Calculated properties

TaRhP(0 0 1) slab (space group Pnma, no. 62), 3.6 Å film / DFT (PBEsol) / WF: 4.05 eV
Ag2CrBr6 (space group R-3, no. 148), isolated sheet, 2 layers / DFT (r2SCAN) / WF: 6.51 eV
Ti4SnPN2(11-20) slab (space group P-6m2, no. 187), 7.8 Å film / DFT (r2SCAN) / WF: 3.66 eV
PdAuIn2 (space group P-3m1), (10-10) surface, 14.5 Å film / DFT (PBEsol) / WF: 4.01 eV
ScTiP(1 0 1) slab (space group P4/nmm, no. 129), 13.1 Å film / v2-sregTM / WF: 3.24 eV
TiV2Mo, (110) surface slab, about 9 Å thick, with Zr for the outermost Ti / DFT (r2SCAN) / WF: 4.24 eV
RuCuAl3(1 1 0) slab (space group I4mm, no. 107), 8.8 Å film / DFT (PBEsol) / WF: 4.51 eV
CeIr2Ge2(1 0 0) slab (space group P4/nmm, no. 129), 8.4 Å film / SOGGA / WF: 4.24 eV
Mg2Pd4In3 (space group P-3m1), (11-20) surface, 4.5 Å film / hybrid DFT (HSE06) / WF: 4.12 eV
Pt5Al(1 1 0) slab (space group P4/mmm, no. 123), 9.8 Å film / rev-vdW-DF2 / WF: 5.60 eV
VSn3S3Se5 (space group Pm), sheet, 2 layers / r2SCAN+D3(BJ) (remark: doubtful) / WF: 5.82 eV
Sc3IrGa5 (space group P-62m), (10-10) surface, 5.7 Å film / hybrid DFT (HSE06) / WF: 3.85 eV
Li2NbVSe4 (space group P-6m2), (11-20) surface, 6.8 Å film / vdW-DF3-opt1 / WF: 4.60 eV
TaPt2Ni(1 0 0) slab (space group Pmmn, no. 59), 8.8 Å film / r2SCAN+rVV10 / WF: 5.10 eV
Sc3BC3, (110) surface slab, about 12 Å thick (on the ordered crystal's own axes), with Mg for the outermost Sc / hybrid DFT (HSE06) / WF: 4.57 eV
TiTaAl(10-10) slab (space group P63/mmc, no. 194), 3.9 Å film / DFT (r2SCAN) / WF: 3.91 eV
Mn3Ni(10-10) slab (space group P63/mmc, no. 194), 4.3 Å film / DFT (PBEsol) / WF: 4.99 eV
MnFe8 (space group I4/mmm), (110) surface, 11.8 Å film / SOGGA / WF: 4.88 eV
CaYRh4Sn2(11-20) slab (space group P-6m2, no. 187), 4.4 Å film / r2SCAN+SOC / WF: 3.72 eV
ZrAuGa(11-20) slab (space group P-6m2, no. 187), 8.7 Å film / HISS / WF: 4.44 eV
RhAg8(1 1 0) slab (space group I4/mmm, no. 139), 12.0 Å film / DFT (PBEsol) / WF: 4.45 eV
NiAu2Sn4(1 1 0) slab (space group C2/m, no. 12), 7.7 Å film / GAM / WF: 4.04 eV
Rh5CuAl4 (space group P4/mmm), (110) surface, 6.3 Å film / hybrid DFT (HSE06) / WF: 4.78 eV
YScCu, (110) surface slab, about 12 Å thick (on the ordered crystal's own axes), with Zn for the outermost Cu / BLYP / WF: 2.10 eV
Hf2TiTe6, neutral Ti_Te (next to 3 Hf) in a sheet, 27-atom cell / DFT (PBEsol) (remark: doubtful) / WF: 4.69 eV
Pt4GaSn(1 0 1) slab (space group P4/mmm, no. 123), 10.2 Å film / hybrid DFT (HSE06) / WF: 5.04 eV
Mo2Ru3Ni (space group P3m1), (11-20) surface, 8.1 Å film / hybrid DFT (HSE06) / WF: 4.19 eV
Y5AuTe4(0 0 1) slab (space group I4/m, no. 87), 6.1 Å film / DFT (r2SCAN) / WF: 3.25 eV
TiPd, (010) surface slab, about 11 Å thick (on the ordered crystal's own axes) / HISS / WF: 3.96 eV
TaWS3Se, isolated sheet / DFT (r2SCAN) (remark: doubtful) / WF: 5.66 eV
HfV2Ga4(1 0 1) slab (space group I4/mmm, no. 139), 8.0 Å film / vdW-DF3-opt1 / WF: 4.76 eV
ZrNi5B2(1 0 0) slab (space group Immm, no. 71), 8.4 Å film / DFT (r2SCAN) / WF: 4.43 eV